Simulation summary

Calculations on As2S3 (space group Pnma) with r2SCAN+rVV10 yield a net magnetization of 0.0 μB per atom.

Calculations on Cs2Al7Sb5 (space group P-4m2) with HSE yield a net magnetization of 0.0 μB per atom.

Calculations on Pr2O2S (space group I4/mmm) with r2SCAN+rVV10 (remark: 4f moments left out) yield a net magnetization of 0.0 μB per atom.

Calculations on Re2BeB3 (space group P3m1) with r²SCAN yield a net magnetization of 0.0 μB per atom.

Calculations on LiCuO2 (space group P2_1/c) with r2SCAN+U+rVV10 yield a net magnetization of 0.0 μB per atom.

Calculations on MgGa2SiN4 (space group I-42m) with r²SCAN yield a net magnetization of 0.0 μB per atom.

Calculations on CuGaGeSiAs4 (space group I-4) with r²SCAN yield a net magnetization of 0.0 μB per atom.

Calculations on Ti3NbCu2 (space group P4mm) with r²SCAN yield a net magnetization of 0.0 μB per atom.

Calculations on Cu7S3Cl4 (space group R3) with r²SCAN yield a net magnetization of 0.0 μB per atom.

Calculations on Ta8MoGa2Sn (space group Cccm) with GGA-PBEsol yield a net magnetization of 0.0 μB per atom.

With r²SCAN, we obtain for CaCdO2 (space group Fd-3m) a net magnetization of 0.0 μB per atom.

Calculations on Ca2(O2)Cl2 (space group P-3m1) with r2SCAN+rVV10 yield a net magnetization of 0.0 μB per atom.